Simulation summary

When monoclinic PbSnSSe [P2/m, #10] is calculated with r2SCAN, the lattice constant a is 7.349 Å, the lattice constant b is 4.242 Å, the lattice constant c is 7.351 Å, the density is 6.718 g/cm³, the mean distance to the nearest neighbour is 2.983 Å and the β of the conventional cell is 109.5 °.